With LAK on r2SCAN geometries, we obtain for an O atom (bonded to 1 In and 3 Zn at 1.95 to 2.06 Å) in amorphous InGaZnO4 of low density (4.75 g/cm³) (defect-free, quenched sample 3) (remark: such values missed their lab check; a learned potential made the glass) a C_Q(¹⁷O) of -2.33 MHz.